Crystal	Space group	Functional	Remark	Enthalpy of formation [eV/atom]
TiS2Br2	C2/m	r2SCAN+D3(BJ)-ATM	-	-1.27
MgZn4Se5	I-4	r²SCAN	-	-0.96
Ba3Sr	Cmmm	HSE06	-	0.01
tetragonal Au1 Hf2 W1	No. 123	r²SCAN	-	-0.28
cubic Nb1 Pt3	No. 221	PBEsol	-	-0.54
tetragonal Cr1 Pd1 Pt2	No. 123	MACE-MPA-0 (machine-learned potential)	-	-0.22
tetragonal Cs1 I1 N3 Rb1	No. 90	optB88-vdW	-	-0.81
rhombohedral Na1 S2 Sn1	No. 166	r²SCAN	-	-0.83
Ru4NiRh3P4	P-43m	LDA	doubtful: it includes the strain energy of another functional's geometry	-0.54
tetragonal Ba1 Pb2 Sn1 Te4	No. 123	MACE-MPA-0 (machine-learned potential)	-	-0.70
cubic ordered Mg$_{1.75}$Zn$_{0.25}$Si	No. 215	SCAN	-	-0.14
La2AgAu	R-3m	WC	-	-0.27
monoclinic C3 Nb4	No. 12	HSE06	-	-0.67
IrRh	P4/mmm	RPA@r2SCAN	-	-0.01
tetragonal ordered Cs$_{1.5}$Rb$_{0.5}$Te	No. 115	r²SCAN	-	-1.23
monoclinic Hg1 Pb3 Te4	No. 12	PET-OMAD-S (machine-learned potential)	-	-0.28